Computed values

According to optB88-vdW on rev-vdW-DF2 geometries, an ordered monolayer of the carboxylic acid C11H5F17O2 (R-COOH → RCOO* + H*, R = 1H,1H,2H,2H-perfluorodecyl, H* on a surface anion) on bare β-Ga2O3(010) (2.91 molecules per nm², 2 per cell) (remark: this kind of calculation missed its lab check; such changes were mostly too negative) has a change in work function on coating (the step in the vacuum level, with no band bending) of -0.03 eV.
At the LC-ωPBE-D3(BJ)/SMD//B3LYP-D4 level, Si–O bond breaking by H2F3⁻(aq) in the Si(OH)3-OB(OH)2 cluster model of borosilicate glass (3 further explicit waters, etchant at 1 mol/L, associative path) (remark: this method missed its lab check) shows a Gibbs energy barrier at 25 °C (largest rise from the reactants or any minimum reached first) of 44.2 kJ/mol and a log10 of the Eyring rate per bond in s⁻¹ (25 °C, 1 mol/L of etchant) of 5.0.
At the r2SCAN+rVV10//rev-vdW-DF2 level, CCHC on the (111) surface of iridium precovered with 5.8 oxygen atoms per nm² (1.03 nm² cell) (remark: the same calculation in rev-vdW-DF2 missed its lab check on clean surfaces) shows a formation energy (against CH4(g) and H2(g)) of 4.73 eV and a change in adsorption energy from the clean surface (positive if weaker) of 0.66 eV.
At the PBEsol level, the antipolar Pbca phase of ZrO2 with La and Nb substituted on 6.25% and 6.25% of the cation sites, respectively (clamped to the polar phase's (001) plane at +2% biaxial strain, in its own lowest orientation, one quasi-random Zr28La2Nb2O64 cell) (remark: not checked against measurements) shows an energy relative to the polar Pca21 film of -10.3 meV per formula unit.
According to PBEsol, a single W adatom on two layers of pseudomorphic Ta on Mo(110) (remark: not checked against measurements; the added element's arrangement is assumed) has a hopping diffusion barrier in the easiest direction of 0.628 eV.
At the PBEsol level, an isolated Zn adatom on Au(100) (remark: the same calculation in r2SCAN+rVV10 missed its lab check on barriers) shows a hopping diffusion barrier in the easiest direction of 0.674 eV and a barrier for exchange with a surface atom of 0.332 eV.
According to rev-vdW-DF2, an ordered monolayer of the silanetriol C6H3F5O3Si (O-H* + R-Si(OH)3 → O-Si(OH)2R* + H2O, R = pentafluorophenyl) on hydroxylated α-Al2O3(0001) (15.3 bridging OH/nm²) (3.41 molecules per nm², 2 per cell) (remark: this kind of calculation missed its lab check; such tilts were far too large; the silanes aren't cross-linked) has a mean tilt of the tails from the surface normal of 33 degrees.
According to DD-r2SCAN, a P–C defect pair (P_{Ge}–C_{Ge}) in α-germanium (net spin 0 μB at charge +1 and 1 μB at charge 0) (remark: a lower electronic state was found; the pair isn't bound at some charges; such values missed their lab check) has a relaxation energy (charge +1, from the geometry of charge 0) of 0.66 eV.